Computed values

wurtzite gallium nitride, Vac$_{N}$ defect, q = 0, S = 1/2, approximate Cs symmetry by HSE06 hybrid DFT -> spin population summed over all Ga atoms 0.65 electrons, spin population summed over all N atoms 0.35 electrons
monoclinic gallium oxide, N$_{O}$-H$_{i}$ complex, +1 charge state, spin-1/2, at the O site with 3 Ga neighbors at an average distance of 1.87 Å, near-C1 symmetry by r2SCAN on HSE06 geometries (remark: this charge is never the stable one) -> spin population summed over all Ga atoms -0.02 electrons, spin population summed over all H atoms 0.00 electrons, spin population summed over all N atoms 0.87 electrons, spin population summed over all O atoms 0.15 electrons
α-quartz silica, Ga$_{Si}$-H$_{i}$ complex, q = -1, S = 1/2, approximately C1 symmetry by PBEsol on HSE06 geometries (remark: this charge is never the stable one) -> spin population summed over all Ga atoms 0.51 electrons, spin population summed over all H atoms 0.00 electrons, spin population summed over all O atoms 0.45 electrons, spin population summed over all Si atoms 0.03 electrons
bixbyite indium oxide, Ga$_{In}$-Vac$_{In}$ complex, q = 0, S = 1/2, 6-fold and 6-fold coordinated In sites with mean O–In distances of 2.19 and 2.19 Å, approximate C1 symmetry by HSE06 hybrid DFT -> spin population summed over all Ga atoms 0.00 electrons, spin population summed over all In atoms 0.00 electrons, spin population summed over all O atoms 1.00 electrons
IGZO (InGaZnO$_{4}$) (P2/m, No. 10), Ir$_{Ga}$ defect, Ga and Zn arranged in rows, +3 charge state, total spin 1/2, symmetry close to Cs by PBEsol on HSE06 geometries -> spin population summed over all Ga atoms 0.00 electrons, spin population summed over all In atoms 0.01 electrons, spin population summed over all Ir atoms 0.41 electrons, spin population summed over all O atoms 0.56 electrons, spin population summed over all Zn atoms 0.03 electrons
diamond cubic silicon, Ga$_{Si}$-Zn$_{Si}$ complex, q = 0, S = 1/2, approximate Cs symmetry by PBEsol on HSE06 geometries (remark: probably depends on the cell's size) -> spin population summed over all Ga atoms 0.01 electrons, spin population summed over all Si atoms 0.92 electrons, spin population summed over all Zn atoms 0.07 electrons
HfZrO4 (Pc), Ga on Hf's site, polar orthorhombic phase, Hf and Zr in alternate (001) planes, charge -2, spin 1/2, about C1 symmetry by PBEsol on HSE06 geometries (remark: this charge is never the stable one) -> spin population summed over all Ga atoms 0.42 electrons, spin population summed over all Hf atoms 0.05 electrons, spin population summed over all O atoms 0.40 electrons, spin population summed over all Zr atoms 0.13 electrons
cubic gallium phosphide, Vac$_{Ga}$-Vac$_{P}$ complex, q = -3, S = 1/2, approximate Cs symmetry by HSE06 hybrid DFT -> spin population summed over all Ga atoms 0.66 electrons, spin population summed over all P atoms 0.34 electrons